When the (100) surface of In6PSb5 in C2 (6.8 Å film) is calculated with PBEsol, the surface energy per unit area is 0.48 J/m2. When Ti3MoSi4 in Cmc21 is calculated with MACE-MPA-0 (machine-learned potential) (remark: without LO-TO splitting), the highest Γ-point phonon frequency is 414 cm-1. When a (100) slab of LaPtRhGe₂ in P4/nmm (film thickness 6.4 Å) is calculated with HSE06 (remark: doubtful: it includes the strain energy of another functional's geometry), the surface energy per unit area is 1.42 J/m2. We ran r2SCAN on Sc substituting for Nb (site 2 of 2) in Nb2C in Pnma (1 in 16) and found that its substitution energy E_sub is 0.54 eV. When the (110) surface of Ru2CoCuAl2 in P4/mmm (8.2 Å film) is calculated with vdW-DF2, the vacuum work function is 5.00 eV. When a (112̄0) slab of La₂PtAl in R3m (film thickness 6.8 Å) is calculated with r2SCAN+rVV10, the calculated band gap is 0.00 eV. We ran LDA on a P_Se center (site 5 of 5) in Hf₂ZrSn₂Se₁₀ in P3̄m1 (on 1 of 30 sublattice sites) and found that its calculated E_LUMO − E_HOMO is 0.000 eV. When a two-dimensional (2D) nanosheet of diindium pentatelluride in C2/m (1L) is calculated with r2SCAN+D3(BJ), the E_f is -0.21 eV per atom. We ran r2SCAN+SOC on a (010) slab of Pd₄AuIn in C2/m (film thickness 3.9 Å) (remark: doubtful: it includes the strain energy of another functional's geometry) and found that its surface energy per unit area is 1.56 J/m2. When a Li_Cu center in BaCu₂Si in R3̄m (on 1 of 16 sublattice sites) is calculated with HSE06, the density of states within about 0.4 eV of the Fermi energy is 0.312 states/eV per atom. When a (110) slab of Co₄NiAl₅ in P4/mmm (film thickness 4.0 Å) is calculated with HSE06, the density of states within about 0.2 eV of the Fermi energy is 0.406 states/eV per atom. We ran HSE06 on a Li_Ni center (site 3 of 3) in Fe₄Pt₂Pd₅Ni₅ in Cm (20% Li-doped) and found that its density of states within about 0.4 eV of the Fermi energy is 0.290 states/eV per atom, its spin polarization near EF is -32.08 %, its total spin moment per cell is 19.61 μ_B and its largest local magnetic moment (spin contribution) is 3.627 μ_B. We ran HSE06 on Rb₂MnCl₆ in Fm3̄m and found that its calculated width of the largest electronic gap close to EF is 1.999 eV, its calculated E_LUMO − E_HOMO is 1.999 eV and its largest local magnetic moment (spin contribution) is 3.299 μ_B. When a (112̄0) slab of ordered In₀.₇₅Ga₀.₂₅N in R3̄m (film thickness 8.0 Å) is calculated with PET-MAD-S 1.6 (machine-learned potential), the surface energy per unit area is 1.74 J/m2. We ran PBEsol on a (101) slab of V₅GaGe₂ in I4/mcm (film thickness 8.5 Å) and found that its surface energy per unit area is 2.23 J/m2. We ran r2SCAN on a neutral C vacancy in K2CO3 in P21/c (24-atom cell, from the pure elements) (remark: doubtful) and found that its defect formation enthalpy ΔHf is 7.12 eV. We ran r2SCAN+rVV10 on a neutral V_O center in FeAs₂O in Pmc2₁ (32-atom supercell) and found that its total spin moment per cell is 0.000 μ_B and its largest local magnetic moment (spin contribution) is 3.322 μ_B. We ran PBEsol on Ca₂AuN in Cmcm and found that its calculated band gap is 0.00 eV. We ran HSE06 on the (100) surface of Sc4SiPS2 in I-4m2 (10.5 Å film) and found that its calculated band gap is 0.00 eV. When a (001) slab of V₂Al₃ in P4₁32 (film thickness 11.6 Å) is calculated with r2SCAN, the mean NN distance is 2.560 Å, the slab thickness between the outermost nuclei is 10.85 Å and the minimum atomic pair distance r_min is 2.314 Å. When the (11-20) surface of Be2Hf in P6/mmm (5.7 Å film) is calculated with r2SCAN+rVV10 (remark: doubtful: it includes the strain energy of another functional's geometry), the surface energy per unit area is 2.86 J/m2. We ran r2SCAN on a (112̄0) slab of Rh₂Co₃Ni in P3m1 (film thickness 7.7 Å) (remark: doubtful: it includes the strain energy of another functional's geometry) and found that its surface energy per unit area is 2.34 J/m2. We ran PBEsol+SOC on Sc₂RuCo in P4/mmm and found that its density of states within about 0.2 eV of the Fermi energy is 0.679 states/eV per atom. When HgZnSTe in Cm is calculated with Stillinger-Weber (force field), the Debye temperature ΘD from the average sound velocity is 198.7 K. When the (100) surface of NiAu5 in C2/m (17.5 Å film) is calculated with EAM (force field), the surface energy per unit area is 1.13 J/m2. We ran HISS on a Cu_Ag center in AgBiF₅ in C2/c (on 1 of 4 sublattice sites) and found that its total spin moment per cell is 0.000 μ_B and its largest local magnetic moment (spin contribution) is 0.842 μ_B. When Sr₂Au₂Al in C2/m is calculated with vdW-DF-cx, the density of states within about 0.4 eV of the Fermi energy is 0.620 states/eV per atom. We ran PBEsol on a Hg_Ga center in Ba₂PtPdGa₆ in R3̄m (on 1 of 18 sublattice sites) and found that its density of states within about 0.4 eV of the Fermi energy is 0.324 states/eV per atom. We ran PBEsol on a neutral Ca vacancy in perovskite CsCaH3 in Pm-3m (40-atom cell, from the pure elements) and found that its defect formation enthalpy ΔHf is 7.03 eV. When a (112̄0) slab of Ga₃BN₃P in P3m1 (film thickness 6.4 Å) is calculated with HSE06, the mean NN distance is 1.782 Å, the slab thickness between the outermost nuclei is 5.220 Å and the minimum atomic pair distance r_min is 1.400 Å. When IrGaGe2 in Cmcm is calculated with SevenNet-0 (machine-learned potential), the E_f is -0.28 eV per atom. When MgLa2GeO6 in R-3 is calculated with HSE06, the calculated width of the largest electronic gap close to EF is 5.995 eV and the calculated E_LUMO − E_HOMO is 5.995 eV.